Simulation summary

TiTa$_{3}$Mo$_{4}$ (P4/mmm), neutral vacant Ta site (site 1 of 3), 32-atom cell | r²SCAN+SOC | DOS near E$_{F}$ (about ±0.4 eV): 0.908 states/eV per atom
Sr8RhAu2 (C2/m), Cu substituting for Au, 1 in 6 | DFT-PBEsol | DOS near E$_{F}$ (about ±0.4 eV): 0.692 states/eV per atom
V$_{3}$S$_{4}$ (P6$_{3}$/m) | HSE03 | DOS near E$_{F}$ (about ±0.4 eV): 0.310 states/eV per atom
Sr$_{2}$CaAg$_{2}$Al$_{7}$ (C2/m), neutral Sr self-interstitial, 36-atom cell | DFT (r2SCAN) | DOS near E$_{F}$ (about ±0.4 eV): 0.365 states/eV per atom
BaHg2 (Imma) | HSE03 | DOS near E$_{F}$ (about ±0.4 eV): 0.668 states/eV per atom
UNi$_{4}$In (F$\bar{4}$3m), Pb-for-In substitution, 1 in 4 | DFT (LDA) | DOS near E$_{F}$ (about ±0.4 eV): 1.856 states/eV per atom | spin polarization near E$_{F}$: 10.83 % | maximum local spin moment: 0.243 Bohr magnetons
ScAg$_{3}$Al$_{2}$ (P6$_{3}$/mmc), Ta-for-Sc substitution, 1 in 6 | r²SCAN+SOC | DOS near E$_{F}$ (about ±0.4 eV): 0.416 states/eV per atom
MgZr$_{3}$Ir$_{2}$NiGa$_{2}$ (Amm2) | hybrid DFT (HSE06) | DOS near E$_{F}$ (about ±0.4 eV): 0.432 states/eV per atom
Sc$_{5}$SbBi$_{4}$ (Immm), neutral vacant Sc site (site 1 of 3), 30-atom cell | DFT (LDA) | DOS near E$_{F}$ (about ±0.4 eV): 0.354 states/eV per atom
A15 V$_{3}$Si (Pm$\bar{3}$n), Cr-for-vanadium substitution, 16.7% Cr | DFT (r2SCAN) | DOS near E$_{F}$ (about ±0.4 eV): 1.053 states/eV per atom
Y$_{2}$HfIr$_{3}$ (P4/mmm) | hybrid DFT (HSE06) | DOS near E$_{F}$ (about ±0.4 eV): 0.359 states/eV per atom
TiIr$_{2}$RhAl$_{4}$ (R$\bar{3}$m), Ga-for-Al substitution (8-fold site), 1 in 16 | hybrid DFT (HSE06) (remark: not the ground state; doubtful: the cells may be in different spin or electronic states, so their differences needn't come from the stated change) | DOS near E$_{F}$ (about ±0.4 eV): 0.228 states/eV per atom | spin polarization near E$_{F}$: 32.64 % | total spin moment per cell: 6.601 Bohr magnetons | maximum local spin moment: 1.286 Bohr magnetons
ordered AlAs$_{0.5}$Sb$_{0.5}$ (Cm), Bi-for-Sb substitution (site 1 of 3), 1 in 8 | r²SCAN+D3(BJ) | DOS near E$_{F}$ (about ±0.4 eV): 0.282 states/eV per atom
V$_{5}$Cu (C2/m) | hybrid DFT (HSE06) | DOS near E$_{F}$ (about ±0.4 eV): 0.696 states/eV per atom
LaAg$_{5}$ (F$\bar{4}$3m), neutral N interstitial, 24-atom cell | DFT (r2SCAN) | DOS near E$_{F}$ (about ±0.4 eV): 0.435 states/eV per atom
MgLa$_{2}$Cu$_{4}$Si$_{3}$ (C222), Zn-for-Si substitution (5-fold site), 1 in 9 | hybrid DFT (HSE06) | DOS near E$_{F}$ (about ±0.4 eV): 0.372 states/eV per atom
ordered LaIn$_{0.2}$Al$_{0.8}$ (P4/mmm) | HSE12s | DOS near E$_{F}$ (about ±0.4 eV): 0.359 states/eV per atom
Ag$_{5}$In$_{3}$ (Cmmm), Au-for-Ag substitution (site 1 of 3), 1 in 20 | r²SCAN+SOC | DOS near E$_{F}$ (about ±0.4 eV): 0.304 states/eV per atom
BaMg$_{2}$Ge$_{2}$ (I4/mmm) | TASK | DOS near E$_{F}$ (about ±0.4 eV): 0.132 states/eV per atom
TaNiSi (Pnma), neutral Ni on the Ta site, 24-atom cell | hybrid DFT (HSE06) | DOS near E$_{F}$ (about ±0.4 eV): 0.351 states/eV per atom
Co$_{6}$Hf$_{2}$ZrSi$_{6}$ (C2/m) | hybrid DFT (HSE06) | DOS near E$_{F}$ (about ±0.4 eV): 0.292 states/eV per atom
Fe$_{2}$PtCo$_{6}$ (C2/m) | DFT-PBEsol | DOS near E$_{F}$ (about ±0.4 eV): 1.128 states/eV per atom | spin polarization near E$_{F}$: -44.48 % | maximum local spin moment: 2.598 Bohr magnetons
Ni$_{2}$In$_{3}$ (P$\bar{3}$m1), Au-for-Ni substitution, 1 in 12 | DFT (r2SCAN) | DOS near E$_{F}$ (about ±0.4 eV): 0.314 states/eV per atom
ordered PtS$_{0.6}$Se$_{1.2}$Te$_{0.2}$ (P3m1) | r²SCAN+rVV10 | DOS near E$_{F}$ (about ±0.4 eV): 0.240 states/eV per atom